First-principles data

an O vacancy with 2 N in place of 2 O beside it near the interface of amorphous HfO2 on amorphous InGaZn4O7, 0.6 Å into the amorphous InGaZn4O7 from interface 1
functional: HISS
remark: one site in one model; one charge is only metastable; the glass itself may hold the carrier; the defect moves or rebonds away from this site; a nearby site is lower; a lower state of another sort isn't counted; includes a wider rearrangement of the stack; an unsure charge correction; the same calculation in HSE06 missed its lab check
+6/+5 trap level above the valence band edge of amorphous InGaZn4O7: 3.67 eV

substitutional N on an O site near the amorphous Al2O3/amorphous InGaZn4O7 interface, 6.4 Å into the amorphous InGaZn4O7 from interface 1
functional: TASK
remark: one site in one model; the glass itself may hold the carrier; a nearby site is lower; a lower state of another sort isn't counted; includes a wider rearrangement of the stack; the same calculation in HSE06 missed its lab check
+5/+3 trap level above the valence band edge of amorphous InGaZn4O7: 0.20 eV
+5/+2 trap level above the valence band edge of amorphous InGaZn4O7: 0.35 eV